Simulation summary

According to DFT (PBEsol), Ta6Zr6PdPt3 (space group R3, #146) has a formation energy of -0.4 eV/atom.
At the hybrid DFT (HSE06) level, RhAl3 (space group P6_3/mmc, #194) (remark: doubtful: it includes the strain energy of another functional's geometry) shows a formation energy of -0.8 eV/atom.